First-principles data

Task: estimate the LAK result for a neutral Si vacancy (site 9 of 11) in GeSi11 (space group Cm) (36-atom cell) (remark: doubtful: the moment doesn't fit the electron count, so bands are partly filled on this k-mesh).
Answer: net spin moment of the cell 0.500 μB and largest spin moment on one atom 0.183 μB

Q: What does LDA give for Zn_In in Ga3InSe4 (space group P3m1) (1 out of 4) (remark: doubtful)?
A: The net spin moment of the cell is 0.000 μB and the largest spin moment on one atom is 0.000 μB.

Q: What does PBE give for v_Al^0 (next to 4 As) in Al4PAs2Sb (space group P3m1) (32-atom host supercell) (remark: doubtful: the moment doesn't fit the electron count, so bands are partly filled on this k-mesh)?
A: The net spin moment of the cell is 0.787 μB and the largest spin moment on one atom is 0.186 μB.

Task: estimate the HSE06 result for Ti_Ta in Ta2O5 (tantalum pentoxide) (space group Cmmm) (1 out of 8) (remark: doubtful).
Answer: net spin moment of the cell 0.500 μB and largest spin moment on one atom 0.082 μB

Task: estimate the PBE result for v_N^0 (site 5 of 6) in Ga5InN6 (space group P3m1) (36-atom host supercell) (remark: doubtful: the moment doesn't fit the electron count, so bands are partly filled on this k-mesh).
Answer: net spin moment of the cell 0.876 μB and largest spin moment on one atom 0.067 μB

Q: What does PBE give for v_K^0 in ZnMgK2F6 (space group Fm-3m) (30-atom host supercell) (remark: doubtful)?
A: The net spin moment of the cell is 1 μB and the largest spin moment on one atom is 0.096 μB.

Task: estimate the LAK result for Zn substituting for Cr in CrF3 (space group R-3c) (1 in 8).
Answer: net spin moment of the cell 20 μB and largest spin moment on one atom 2.846 μB

Task: estimate the r²SCAN result for v_As^0 in Al2In2P3As (space group P1) (32-atom supercell, +0.5% in-plane biaxial strain, (001)-oriented in the ordered crystal's frame).
Answer: net spin moment of the cell 1 μB and largest spin moment on one atom 0.105 μB